Task: estimate the hybrid DFT (HSE06) result for CsPo [Pbam] (+2% biaxial strain in the (001) plane).
Answer: maximum first-shell bond length around polonium 2.980 Å and out-of-plane strain normal to (001) -0.716 %